DFT results

Calculations on BaSrZrO4 in Cmcm with SevenNet-0 (machine-learned potential) (remark: doubtful: the cell and its end members may not have kept one structure) yield a mixing energy relative to Sr2ZrO4 and Ba2ZrO4 in the I4/mmm structure of 12.15 meV atom⁻¹.